Compound  Method  Remark  Common logarithm of the unimolecular rate coefficient in the high-pressure limit (s⁻¹), 200 °C  Common logarithm of the unimolecular rate coefficient in the high-pressure limit (s⁻¹), 300 °C  Common logarithm of the unimolecular rate coefficient in the high-pressure limit (s⁻¹), 400 °C
gas-phase reaction ZrCp(OiPr)3 → ZrCp(OH)(OiPr)2 + propene  transition-state theory on r2SCAN-D4//PBE0-D3(BJ)  not checked against measurements  -13.9  -9.2  -5.8
gas-phase reaction ZnHEt → ZnH2 + C2H4  transition-state theory on CCSD(T)//PBE0-D3(BJ)  not checked against measurements  -7.7  -4.1  -1.6
the gas-phase reaction BH2(NMe2) → BH3 + MeN=CH2  transition-state theory on CCSD(T)//ωB97M-V  not checked against measurements; the saddle lies below the separated products  -12.3  -7.7  -4.4
gas-phase reaction Hf(iPr)(NMe2)3 → HfH(NMe2)3 + propene  transition-state theory on ωB97M(2)//PBE0-D3(BJ)  not checked against measurements  -2.8  -0.1  1.8